tantalum trialuminide (I4/mmm), D0₂₂, isotropic in-plane tension of (001), free to relax along the normal; r2SCAN; lowest phonon frequency at 12% biaxial strain (small-supercell wavevectors, translational modes excluded, negative if imaginary): 1.39 THz
Co (P63/mmc), under a constant hydrostatic pressure of 8 GPa, in tension along [0001], other stresses relaxed, stress and strain counted from the hydrostatic state; PBEsol (remark: past the first instability in PBEsol); lowest phonon frequency at 12.5% tensile strain (small-supercell wavevectors, translational modes excluded, negative if imaginary): -1.73 THz; lowest phonon frequency at 20% tensile strain (small-supercell wavevectors, translational modes excluded, negative if imaginary): -4.00 THz